First-principles data

We ran r2SCAN+rVV10 on a ferroelectric Pca2_1 HfO2(001) film sandwiched between Mo(110) electrodes under short-circuit conditions (8 cation planes thick, bcc Mo strained to fit the film, abrupt single-domain model, polarization counted from cubic fluorite, with 1/2 H added for each outermost cation at its top interface, polarized toward the top interface) (remark: not checked against measurements) and found that its mid-film out-of-plane polarization as a fraction of the bulk value is 104 %.
We ran r2SCAN+rVV10 on a short-circuited capacitor of tetragonal P4mm BaTiO3 (001) between a SrO-terminated SrRuO3(001) bottom electrode and an Au(001) top electrode (17-cation-plane film with TiO2 terminations, cubic-perovskite SrRuO3 and fcc Au matched to the film in-plane lattice, sharp interfaces, single domain, P pointing toward the bottom interface) (remark: not checked against measurements; a band edge is near the Fermi level in r2SCAN+rVV10, so carriers may spill into the film) and found that its mid-film out-of-plane polarization as a fraction of the bulk value is 97 %.